amorphous HfO2 with 6.7×10¹⁴ OH/cm², reaction O-H* + SiH3Cl → O-SiH3* + HCl, slab cell with a surface area of 1.19 nm²
functional: HSE06-D3(BJ)//r2SCAN+rVV10
remark: not checked against measurements; one patch of a glass that a learned potential made
overall reaction energy, separated reactants to separated products (annealed surface): -0.34 eV

pristine NiSi(010) in the Pnma setting, where b is the smallest lattice parameter, reaction Hf(NMe2)4 → C8H23HfN4* + H* (by C-H scission; Hf(NMe2)4 = tetrakis(dimethylamido)hafnium) at a full inhibitor layer of butanethiol (bound by BuSH → C4H9S* + H*; 4.4 per nm²), less one molecule per cell,, slab cell with a surface area of 1.13 nm²
functional: optB88-vdW//r2SCAN+rVV10
remark: not checked against measurements; a product has no bond to the surface, and might desorb; the inhibitors move aside, over an unknown barrier; the reference layer relaxed to a lower form; the slab has a lower form
ΔEr for forming the adsorbed products from the non-interacting reactants: 0.58 eV

a-SiO2 with 4.1 F/nm², reaction Ru(PhEt)(Et-chd) → Ru(PhEt)* + Et-chd (Ru(PhEt)(Et-chd) = (1-ethyl-1,4-cyclohexadiene)(ethylbenzene)ruthenium), slab cell with a surface area of 1.45 nm²
functional: optB88-vdW//r2SCAN+rVV10
remark: not checked against measurements; a structure isn't fully relaxed; one patch of a glass that a learned potential made; the slab has a lower form
reaction energy between isolated reactants and isolated products: 2.66 eV

distorted cubic TaN(100), bare, reaction C4H12NSi* + NH3 → C4H14N2Si + H* at a full inhibitor layer of bis(dimethylamino)dimethylsilane (bound by SiMe2(NMe2)2 → SiC4H12N* + C2H6N*; 1.3 per nm²), slab cell with a surface area of 1.54 nm²
functional: optB88-vdW//r2SCAN+rVV10
remark: r2SCAN+rVV10 missed its lab check on layers' densities and losses; a structure isn't fully relaxed; its electronic state is in doubt; the ideal slab's distortion is peculiar to this cell
reaction energy between isolated reactants and isolated products: 1.38 eV